With GGA-PBEsol, we obtain for the band of the bend of NH bonded to two Hf and Si (the higher in wavenumber of 2 such; one mode per cell) at the reacting site after the step N-H* + SiMe3(NMe2) → N-SiMe3* + HNMe2 on aminated monoclinic HfO2(001), with 3.8 bridging NH2 and 3.8 bridging OH per nm² (1.1 nm² cell) (remark: such values missed their lab check in r2SCAN+rVV10; the product may have lower forms) a harmonic wavenumber of 1080 cm-1.
Calculations on a Hf atom (bonded to 7 O at 2.04 to 2.48 Å; 4.6 Å from the defect's centre; 1.2 Å into the monoclinic HfO2 from the interface) at interstitial H (charge +1; 0.6 Å into the amorphous SiO2 from the interface) in a stack of interface model of monoclinic HfO₂(001) on a-SiO₂ with r2SCAN ΔSCF on HSE06 geometries (remark: atoms' shifts narrowly missed their lab check; one small model of the interface; the frozen core made Hf's shifts 21% too large in test molecules) yield a change in the same atom's Hf 4f binding energy on introducing the defect of 0.30 eV.